Simulation summary

RPBE//rev-vdW-DF2 predicts that corundum (Al₂O₃) (remark: not checked against measurements) has a formation energy from the elements of -2.8 eV/atom. In the lab, Al2O3 (R-3c) shows a formation enthalpy of -399.09 kcal/mol (corundum (α), 298 K).